Simulation summary

LiCrGe2O6 pyroxene | optB86b-vdW (remark: in its own antiferromagnetic order) | net magnetic moment 0.00 μB per atom
pyrite-type NiS2 [Pa-3] | vdW-DF3-opt2 (remark: in its own antiferromagnetic order) | net magnetic moment 0.00 μB per atom
tenorite (copper monoxide) | MS2 (remark: in its own antiferromagnetic order) | net magnetic moment 0.00 μB per atom
Fe3Al2Si3O12 [Ia-3d] | HSE06 | net magnetic moment 0.20 μB per atom
Nd3Ni13B2 [P6/mmm] | PBE+D3 (remark: in its own antiferromagnetic order; 4f moments left out) | net magnetic moment 0.00 μB per atom [expt.: Nd3Ni13B2 (phase not stated): saturation moment per atom 0.381 μB (4.2 K, at 9 T)]
LuCo3 [R-3m] | vdW-DF3-opt2 | net magnetic moment 0.89 μB per atom
PrRu4P12 [Im-3] | vdW-DF-cx (remark: 4f moments left out) | net magnetic moment 0.00 μB per atom
La3Ni [Pnma] | r2SCANh | net magnetic moment 0.26 μB per atom
V2CAs MAX phase | RPBE | net magnetic moment 0.00 μB per atom
face-centered cubic platinum | optB88-vdW | net magnetic moment 0.00 μB per atom
diiron arsenide [P4/nmm] | r2SCAN0 | net magnetic moment 2.28 μB per atom
pyrochlore KOs2O6 | r2SCAN+rVV10 (remark: in its own antiferromagnetic order) | net magnetic moment 0.00 μB per atom